DFT results

Formula; Method; Remark; Thermochemical threshold energy at 0 K [eV]
ion-pair production in the gas phase (e + ZnF(NH2) → Zn(NH2)⁺ + F⁻ + e); ωB97M-V//ωB97X-D3(BJ); not checked against measurements; 10.04
gas-phase dissociative electron attachment e⁻ + B(CH2tBu)Cl2 → B(CH2tBu)Cl + Cl⁻; ωB97M-V//ωB97X-D3(BJ); not checked against measurements; 1.63
gas-phase dissociative electron attachment e⁻ + GeMeCl → GeCl⁻ + CH3; B2GP-PLYP-D3(BJ)//ωB97X-D3(BJ); not checked against measurements; 1.43
the gas-phase dissociative electron attachment e⁻ + TiF2(OH) → TiF2⁻ + OH; r²SCAN-D4//ωB97X-D3(BJ); not checked against measurements; 4.36